With r²SCAN, we obtain for LaRhS3 in Cmcm a mass density of 5.76 g/cc, an E_compound − E_competing phases of 61 meV per atom and a cohesive energy per atom of 5.16 eV atom⁻¹. With r²SCAN, we obtain for parkerite-type Pd3Bi2Se2 a mass density of 9.52 g/cc, an E_compound − E_competing phases of -1 meV per atom, a cohesive energy per atom of 3.51 eV atom⁻¹ and a density of states at the Fermi level of 0.28 per eV per atom. With r²SCAN, we obtain for BiCd2VO6 in Cmc21 a mass density of 6.88 g/cc, an E_compound − E_competing phases of -5 meV per atom and a cohesive energy per atom of 4.42 eV atom⁻¹. Calculations on Pb2ZrS4 in I4/mmm with r2SCAN+rVV10 yield a mass density of 5.86 g/cc, an E_compound − E_competing phases of 200 meV per atom and a cohesive energy per atom of 4.47 eV atom⁻¹. With r²SCAN, we obtain for Li3Rh2 in I4/mmm a mass density of 5.59 g/cc, an E_compound − E_competing phases of 466 meV per atom, a cohesive energy per atom of 2.80 eV atom⁻¹ and a density of states at the Fermi level of 0.52 per eV per atom. With r²SCAN, we obtain for Sc2ON in Pmmn a mass density of 4.45 g/cc, an E_compound − E_competing phases of 7 meV per atom, a cohesive energy per atom of 6.68 eV atom⁻¹ and a density of states at the Fermi level of 0.24 per eV per atom. Calculations on BeCH4I2 in Ama2 with r2SCAN+D3 yield a mass density of 3.03 g/cc and an E_compound − E_competing phases of 10 meV per atom. Calculations on Sr6Si2NH in C2/m with r²SCAN yield a mass density of 3.66 g/cc, an E_compound − E_competing phases of 10 meV per atom and a cohesive energy per atom of 3.32 eV atom⁻¹. Calculations on LiRhSeS in P3m1 with r²SCAN yield a mass density of 5.42 g/cc, an E_compound − E_competing phases of 11 meV per atom and a cohesive energy per atom of 4.03 eV atom⁻¹. Calculations on VAlB4 in Immm with r²SCAN yield a mass density of 4.12 g/cc, an E_compound − E_competing phases of 22 meV per atom, a cohesive energy per atom of 5.90 eV atom⁻¹ and a density of states at the Fermi level of 0.21 per eV per atom. With r²SCAN, we obtain for Na3NbO4 in I-43m a mass density of 3.89 g/cc, an E_compound − E_competing phases of -102 meV per atom and a cohesive energy per atom of 5.06 eV atom⁻¹. Measurements on Na3NbO4 (form A, monoclinic, C2/m) find a density of 3.84 g/cm³ (X-ray density, Z = 8, X-ray powder diffraction). With r2SCAN+rVV10, we obtain for Pb2SnTeSe2 in P-3m1 a mass density of 7.59 g/cc, an E_compound − E_competing phases of 27 meV per atom and a cohesive energy per atom of 3.45 eV atom⁻¹. With r²SCAN, we obtain for TlScS2 in P63/mmc a mass density of 5.61 g/cc, an E_compound − E_competing phases of -20 meV per atom and a cohesive energy per atom of 4.60 eV atom⁻¹. Calculations on LuPd4Al4 in P4/mmm with GGA-PBE yield a mass density of 7.76 g/cc, an E_compound − E_competing phases of 86 meV per atom, a cohesive energy per atom of 4.45 eV atom⁻¹ and a density of states at the Fermi level of 0.50 per eV per atom. With r2SCAN+rVV10, we obtain for CsAgO in Cmcm a mass density of 4.92 g/cc and a cohesive energy per atom of 3.10 eV atom⁻¹. Experiment gives CsAgO (KAgO type, I-4) a density of 5.26 g/cm³ (X-ray density). With r²SCAN, we obtain for Nb2BP2O10(PO4) in P1 a mass density of 3.20 g/cc, an E_compound − E_competing phases of 87 meV per atom and a cohesive energy per atom of 5.99 eV atom⁻¹.